Compound, System, Theory, Remark, Result
free-standing (101) slab of polar orthorhombic (Pca21) ZrO₂ with 8 cation layers, "polar axis c, with 1 × (O replaced by N on the positive face and O replaced by F on the negative face) per 37 Å² cell", r2SCAN+rVV10, not checked against measurements, mean bond length of F bound to 1 cation (at the polarization's negative face) 1.92 Å; mean Bader charge of F bound to 1 cation (at the polarization's negative face) -0.71 e; average metal–oxygen bond distance for O bonded to 3 cations at the negatively poled surface 2.13 Å; mean QTAIM charge of O coordinated by 3 cations at the negative-polarization surface -1.32 e
free-standing (111) slab of polar orthorhombic (Pca21) Hf₀.₅Zr₀.₅O₂ with 8 cation layers, "polar axis c, Hf and Zr in alternate planes, with 1 × (F⁻ added on the positive face and O replaced by F on the negative face) per 45 Å² cell", r2SCAN+rVV10, not checked against measurements, mean bond length of F bound to 1 cation (at the polarization's positive face) 1.97 Å; mean Bader charge of F bound to 1 cation (at the polarization's positive face) -0.74 e; average bond length d_avg of O coordinated to 2 metal atoms at the surface with positive polarization charge 2.00 Å; mean net Bader charge of O coordinated to 2 metal atoms at the positive polar face -1.24 e; average bond length d_avg of O coordinated to 3 metal atoms at the surface with positive polarization charge 2.17 Å; mean net Bader charge of O coordinated to 3 metal atoms at the positive polar face -1.33 e